First-principles data

| Crystal | Space group | Case | Functional | Total spin population on the B atoms [electrons] | Total spin population on the Mn atoms [electrons] | Total spin population on the N atoms [electrons] |
|---|---|---|---|---|---|---|
| BN | F-43m | Mn on B's site, charge +2, spin 1, about Td symmetry | hybrid DFT (HSE06) | 0.16 | 2.25 | -0.41 |